Computed values

formula & space group & case & functional & remark & result \\
\hline
monoclinic Ba5SrLa2Fe4O15 & No. 9 & - & r²SCAN+U & the magnetic order is undecided & net magnetic moment μ 0.37 Bohr magnetons per atom \\
Cu3Au5 & P4/mmm & - & r²SCAN & - & bulk elastic modulus 155 GPa \\
monoclinic AsSe2 & No. 12 & - & r²SCAN+D4 & - & shear modulus G 12 GPa; Young's modulus of elasticity 30 GPa \\
Bi2Te3 & C2/m & - & r²SCAN+rVV10 & - & net magnetic moment μ 0.00 Bohr magnetons per atom \\
monoclinic Sr2Rh2Sb(20-1) & No. 15 & - & r²SCAN+rVV10 & - & surface energy 1.08 J m⁻² \\
cubic TaRu3(211) & No. 221 & - & r²SCAN & - & surface energy 2.91 J m⁻² \\
monoclinic BaAu2Sb2 & No. 11 & - & r²SCAN & - & atomic volume 26.8 A^3/atom \\
monoclinic YZr4N4(31-2) & No. 12 & slab: large & the study of adsorption in BEEF-vdW (on RPBE's structures) & - & σ_BEEF-vdW(ΔE_ads(H)) 0.15 eV \\